We ran r2SCAN with HSE06 band edges on Ir3Si on top of Al2O3 (remark: a learned potential made the glass; doubtful) and found that its hole barrier is 3.521 eV.
When crystalline WZr on top of Al2O3, with 2 O/nm² at the interface is calculated with r2SCAN with HSE06 band edges (remark: a learned potential made the glass; doubtful), the hole barrier is 4.567 eV.